Computed values

r2SCAN predicts that the (110) surface plane of Y2(CN2)3 in C2/m, #12 (terminated by CN2 over Y, from the bulk band edges) has an ionisation energy of 5.92 eV.
r2SCAN+rVV10 gives the (010) surface plane of InGaBr4 in P2/c, #13 (terminated by In over 2 Br and 4 Br) a γ_surf of 0.14 J/m².
r2SCAN with HSE06 band edges gives the point defect Y_{Ga} in Y4Ga2O9 in P21/c, #14 (site 4e at 0.09 0.67 0.39, in the growth that favours it most) a defect formation enthalpy with the Fermi energy at midgap of 0.93 eV.
r2SCAN predicts that the (100) surface plane of Mn3Pd7 in C2/m, #12 (terminated by Pd over Mn) has an outward relaxation of surface Pd atoms relative to the slab center of -0.10 Å.
HSE06 predicts that the (100) surface of Ag2TeO3 in P21/c (ending in Ag2O over TeO, from the bulk band edges) has an ionisation energy of 5.89 eV.
r2SCAN+rVV10 predicts that the (01-12) surface plane of gray As (terminated by As over As) has a direction-averaged surface stress (tensile positive) of -0.3 N/m.
HSE06 predicts that interstitial Ga in Ga7BN8 in Cm (remark: further charges may be stable) has a (+2/+3) defect level above the top of the valence band of 2.69 eV, a (+2/+3) defect level below the bottom of the conduction band of 0.73 eV, a (+1/+2) defect level above the top of the valence band of 3.24 eV, a (+1/+2) defect level below the bottom of the conduction band of 0.19 eV, a (0/+1) defect level above the top of the valence band of 3.40 eV and a (0/+1) defect level below the bottom of the conduction band of 0.03 eV.
HSE06 gives the (110) surface plane of MgGa2S4 in C2/c, #15 (terminated by S (out of GaS) over Ga (out of GaS), S (out of GaS), Ga (out of GaS) and S, from the bulk band edges) a CBM depth below vacuum of 3.59 eV.
r2SCAN on a learned potential's paths gives Ca migration by the vacancy mechanism in orthorhombic CaZrO3 in Pnma (charge: 2, path: the easiest that leads in all three directions) a migration energy for three-dimensional diffusion of 2.84 eV.
r2SCAN with HSE06 band edges predicts that the point defect H_{i} in NdCuS2 in P21/c, #14 has a 0–0 transition energy for hole capture starting from charge state -1 of 1.05 eV, a lattice reorganization energy λ (h⁺ capture, initial q = -1) of 0.27 eV, an avg. phonon energy (h⁺ capture at q = -1) of 39 meV, a lower limit on the Huang–Rhys factor for hole capture by a center of charge -1 of 6.9, a crossing-point barrier for nonradiative multiphonon hole capture by the center in charge state -1 of 0.56 eV and an emission peak energy for radiative hole capture in charge state -1 of 0.78 eV.
r2SCAN gives the (10-10) surface plane of beta-V2N in P-31m, #162 (terminated by V2N over V2N) a work function of 3.68 eV.
r2SCAN predicts that the (010) surface plane of Ba3CaSi2 in Ibam, #72 (terminated by Ba over Si) has a γ_surf of 0.52 J/m².